With DFT (r2SCAN), we obtain for V2Ni8As (C2/m) a states at the Fermi level of 0.91 per eV per atom.
With DFT (r2SCAN), we obtain for V5W4Rh (P4/mmm) a states at the Fermi level of 0.67 per eV per atom.
With DFT (r2SCAN), we obtain for Ba1 O6 Rh2 (No. 162) a states at the Fermi level of 0.14 per eV per atom.
Calculations on In1 Zn3 (No. 63) with DFT (r2SCAN) yield a states at the Fermi level of 0.25 per eV per atom.